DFT results

| Crystal | System | Functional | Remark | Result |
|---|---|---|---|---|
| unsupported w-AlN(0001) film (P6_3mc, 7 cation layers) | 2×2 cell, with 3 × (OH⁻ added on the positive face and H⁺ added on the negative face), doped with 1 Y for Al per 33 Å² cell, dopants in the outermost cation layer at the polarization's positive face | r²SCAN+rVV10 | not checked against measurements; includes a lasting rearrangement of the host | solution energy (taking up rock-salt YN and giving off wurtzite AlN) -1.108 eV per Y |
| a free-standing (100) film of 6 cation layers cut from polar orthorhombic (Pca21) Hf0.5Zr0.5O2 | polar axis c, Hf and Zr in alternate planes, 1×2 cell, bare, doped with 1 Y for Hf and 1 interstitial H per 51 Å² cell, dopants in the second cation layer at the face with the lower vacuum level before doping | one-shot HSE06 on r²SCAN+rVV10 orbitals and geometries | not checked against measurements; includes a move of the H to the surface | ΔE_sol for host + bixbyite Y2O3 + H2O → doped host + monoclinic HfO2 -0.810 eV per Y |
| free-standing (001) slab of antipolar orthorhombic (Pbca) ZrO2 with 6 cation layers | indexed on a 10.1 × 5.3 × 5.1 Å cell, bare, doped with 2 Y for Zr and 1 O vacancy per 53 Å² cell, dopants in the outermost cation layer | one-shot HSE06 on r²SCAN+rVV10 orbitals and geometries | not checked against measurements; includes a lasting rearrangement of the host | solution energy E_sol with respect to C-type Y2O3 and monoclinic ZrO2 -0.220 eV per Y |